Calculated properties

When the reaction O-Fe(iPr-amd)* + NH3 → O-Fe(NH2)* + HiPr-amd (co-reactant's ligand exchange; following O-H* + Fe(iPr-amd)2 → O-Fe(iPr-amd)* + HiPr-amd; the grafted Fe is bonded to one O and one OH of the surface; iPr-amd = N,N'-diisopropylacetamidinato) on α-cristobalite SiO2(101) with single silanols (one OH per surface Si) at 4.9 per nm² (surface cell area 1.63 nm²) is calculated with transition-state theory on RPBE//r2SCAN+rVV10 (remark: r2SCAN+rVV10 missed its lab check on barriers), the log10(rate/s⁻¹) per free site from the gas at 1 Torr, 100 °C is -0.2, the log10(rate/s⁻¹) per free site from the gas at 1 Torr, 200 °C is 0.2, the log10(rate/s⁻¹) per free site from the gas at 1 Torr, 300 °C is 0.6, the log10(rate/s⁻¹) per free site from the gas at 1 Torr, 400 °C is 0.8, the log k (base 10, s⁻¹) referenced to the adsorbed state, T = 100 °C is 4.7 and the log k (base 10, s⁻¹) referenced to the adsorbed state, T = 200 °C is 6.3.

When the etch step (*C)2(*CH)CH + HF(g) → (*C)(*CH)CHF + *CH (HF breaking the C-C back bond) on mono-H-terminated diamond(100)-(2×1) with one H per dimer atom (1.01 nm² supercell) is calculated with transition-state theory on r2SCAN+rVV10 (remark: this method missed its lab check on barriers), the log10(r/s⁻¹) for barrier crossing per vacant site from the gas at 1 Torr and 25 °C is -69.7, the log10(r/s⁻¹) for barrier crossing per vacant site from the gas at 1 Torr and 250 °C is -38.6, the log10(r/s⁻¹) for barrier crossing per vacant site from the gas at 1 Torr and 600 °C is -22.0 and the decadic logarithm of the barrier-crossing rate constant in s⁻¹ from the adsorbed state at 25 °C is -64.0.

When the reaction O-H* + TiCl4 → O-TiCl3* + HCl (first ligand exchange) on chlorinated α-Al2O3(0001), with 5.1 terminal Cl and 5.1 bridging OH per nm² (1.37 nm² cell) is calculated with transition-state theory on RPBE//r2SCAN+rVV10 (remark: r2SCAN+rVV10 missed its lab check on barriers), the log10(r/s⁻¹) per free site from the gas at 1 Torr and 100 °C is -39.8, the log10(r/s⁻¹) per free site from the gas at 1 Torr and 200 °C is -30.9, the log10(r/s⁻¹) per free site from the gas at 1 Torr and 300 °C is -25.0 and the log10(r/s⁻¹) per free site from the gas at 1 Torr and 400 °C is -20.8.

We ran transition-state theory on RPBE//r2SCAN+rVV10 on the etch step *ZnF + HF(g) → *ZnF-F + H (on 1 O), where F is shared with Zn and Zn (HF splitting its H-F bond) on fluorinated wurtzite ZnO (0001) surface carrying 5.6 bridging F atoms per nm² (initial-state d(Zn–O) = 1.93, 1.93, 1.94 Å, d(Zn–F) = 2.07 Å, 1.08 nm² surface cell) (remark: not checked against measurements; a barrierless path may exist; the polar slab has an unscreened field) and found that its log10(r/s⁻¹) for barrier crossing per vacant site from the gas at 1 Torr and 250 °C is -4.9, its log10(r/s⁻¹) for barrier crossing per vacant site from the gas at 1 Torr and 600 °C is -1.8, its decadic logarithm of the barrier-crossing rate constant in s⁻¹ from the adsorbed state at 25 °C is -10.2, its decadic logarithm of the barrier-crossing rate constant in s⁻¹ from the adsorbed state at 250 °C is -0.2 and its decadic logarithm of the barrier-crossing rate constant in s⁻¹ from the adsorbed state at 600 °C is 5.2.

When the reaction GeH4(g) → GeH3* + H* (dissociative adsorption; GeH3 goes to the N atom and H to the Al atom) at two bonded surface atoms (bare Al and bare N) on clean AlN(11-20) slab (1.07 nm² surface cell) is calculated with transition-state theory on rev-vdW-DF2//r2SCAN+rVV10 (remark: r2SCAN+rVV10 missed its lab check on barriers), the log10(r/s⁻¹) per free site from the gas at 1 Torr and 1100 °C is 1.6, the log10(r/s⁻¹) per free site from the gas at 1 Torr and 1350 °C is 1.8, the log10(r/s⁻¹) per free site from the gas at 1 Torr and 1600 °C is 1.9, the decadic logarithm of the unimolecular rate constant (s⁻¹) for reaction of the adsorbed complex at 1100 °C is 9.4, the decadic logarithm of the unimolecular rate constant (s⁻¹) for reaction of the adsorbed complex at 1350 °C is 9.8 and the decadic logarithm of the unimolecular rate constant (s⁻¹) for reaction of the adsorbed complex at 1600 °C is 10.0.

When the reaction PH3(g) + Cl* → PH2* + HCl(g) (exchange with a surface group; the molecule's H atom bonds to the surface group's Cl atom, and the rest of the molecule stays on the surface) at a surface Ga atom on otherwise adsorbate-free GaSb(110) surface (with an H-terminated Sb neighbour, 1.58 nm² supercell) is calculated with transition-state theory on r2SCAN+rVV10 (remark: not checked against measurements; the products lie above the transition state; the saddle may be that of another motion), the log10(rate/s⁻¹) per free site from the gas at 1 Torr, 400 °C is 1.2, the log10(rate/s⁻¹) per free site from the gas at 1 Torr, 550 °C is 1.6, the log10(rate/s⁻¹) per free site from the gas at 1 Torr, 700 °C is 1.9, the log k (base 10, s⁻¹) referenced to the adsorbed state, T = 400 °C is 4.8, the log k (base 10, s⁻¹) referenced to the adsorbed state, T = 550 °C is 6.3 and the log k (base 10, s⁻¹) referenced to the adsorbed state, T = 700 °C is 7.4.

We ran transition-state theory on ωB97M-V//r2SCAN+rVV10 on the reaction NH3(g) → NH2* + H* (dissociative adsorption; NH2 goes to the B atom and H to the N atom) at two bonded surface atoms (bare B and bare N) on adsorbate-free GaN(10-10) (surface cell area 1.32 nm²) (remark: r2SCAN+rVV10 missed its lab check on barriers; a higher saddle may lie on the way) and found that its log10(rate/s⁻¹) per free site from the gas at 1 Torr, 700 °C is 1.3, its log10(rate/s⁻¹) per free site from the gas at 1 Torr, 900 °C is 1.6 and its log10(rate/s⁻¹) per free site from the gas at 1 Torr, 1100 °C is 1.8.

When the reaction H2Se(g) → SeH* + H* (dissociative adsorption; SeH goes to the Al atom and H to the As atom) at two bonded surface atoms (bare Al and bare As) on clean AlAs(110) slab (1.36 nm² surface cell) is calculated with transition-state theory on HSE06-D3(BJ)//r2SCAN+rVV10 (remark: r2SCAN+rVV10 missed its lab check on barriers), the log10(r/s⁻¹) per free site from the gas at 1 Torr and 700 °C is 4.6, the decadic logarithm of the unimolecular rate constant (s⁻¹) for reaction of the adsorbed complex at 400 °C is 7.5, the decadic logarithm of the unimolecular rate constant (s⁻¹) for reaction of the adsorbed complex at 550 °C is 8.6 and the decadic logarithm of the unimolecular rate constant (s⁻¹) for reaction of the adsorbed complex at 700 °C is 9.3.

When the etch step (*N)3SiF + CF4(g) → (*N)2SiF2 + *N(CF3) (CF4 breaking the Si-N back bond) on amorphous Si3N4 with 4.3 F and 4.3 NH per nm² (at the Si that starts bonded to F at 1.58, N at 1.73, N at 1.77 and N at 1.80 Å, whose 1.73 Å bond breaks, 1.16 nm² cell) is calculated with transition-state theory on RPBE//r2SCAN+rVV10 (remark: r2SCAN+rVV10 missed its lab check on barriers; a lower path may exist; a structure isn't fully relaxed; its edge-sharing tetrahedra may be unusually reactive; one patch of a glass that a learned potential made; one site of one small amorphous model; the surface is metastable, as it has a lower form), the log10(r/s⁻¹) for barrier crossing per vacant site from the gas at 1 Torr and 25 °C is -66.4, the log10(r/s⁻¹) for barrier crossing per vacant site from the gas at 1 Torr and 250 °C is -36.9 and the log10(r/s⁻¹) for barrier crossing per vacant site from the gas at 1 Torr and 600 °C is -21.0.

When the reaction SiH2Cl2(g) → SiH2Cl* + Cl* (dissociative adsorption; SiH2Cl goes to the Ga atom and Cl to the N atom) at two top atoms that face each other across a trough (bare Ga and bare N) on adsorbate-free GaN(10-10) (surface cell area 1.32 nm²) is calculated with transition-state theory on r2SCAN+rVV10 (remark: this method missed its lab check on barriers; a lower path may exist), the log10(rate/s⁻¹) per free site from the gas at 1 Torr, 700 °C is -9.3, the log10(rate/s⁻¹) per free site from the gas at 1 Torr, 900 °C is -7.4, the log10(rate/s⁻¹) per free site from the gas at 1 Torr, 1100 °C is -6.0, the log k (base 10, s⁻¹) referenced to the adsorbed state, T = 700 °C is -1.8, the log k (base 10, s⁻¹) referenced to the adsorbed state, T = 900 °C is 0.6 and the log k (base 10, s⁻¹) referenced to the adsorbed state, T = 1100 °C is 2.3.

When the etch step (*Si)3SiI + HI(g) → (*Si)2SiI2 + *SiH (HI breaking the Si-Si back bond) on H-covered Si(111) with one adatom bound to each topmost Si (1.15 nm² supercell) is calculated with transition-state theory on HSE06-D3(BJ)//r2SCAN+rVV10 (remark: r2SCAN+rVV10 missed its lab check on barriers), the log10(r/s⁻¹) for barrier crossing per vacant site from the gas at 1 Torr and 25 °C is -29.4, the log10(r/s⁻¹) for barrier crossing per vacant site from the gas at 1 Torr and 250 °C is -15.6, the log10(r/s⁻¹) for barrier crossing per vacant site from the gas at 1 Torr and 600 °C is -8.1, the decadic logarithm of the barrier-crossing rate constant in s⁻¹ from the adsorbed state at 25 °C is -24.3, the decadic logarithm of the barrier-crossing rate constant in s⁻¹ from the adsorbed state at 250 °C is -8.6 and the decadic logarithm of the barrier-crossing rate constant in s⁻¹ from the adsorbed state at 600 °C is -0.2.

When the reaction PH3(g) → PH2* + H* (dissociative adsorption; PH2 goes to the N atom and H to the In atom) at two bonded surface atoms (bare In and bare N) on adsorbate-free InN(10-10) (surface cell area 1.61 nm²) is calculated with transition-state theory on r2SCAN+rVV10 (remark: this method missed its lab check on barriers), the log10(rate/s⁻¹) per free site from the gas at 1 Torr, 550 °C is 4.6, the log10(rate/s⁻¹) per free site from the gas at 1 Torr, 700 °C is 4.2, the log k (base 10, s⁻¹) referenced to the adsorbed state, T = 400 °C is 7.0, the log k (base 10, s⁻¹) referenced to the adsorbed state, T = 550 °C is 7.9 and the log k (base 10, s⁻¹) referenced to the adsorbed state, T = 700 °C is 8.5.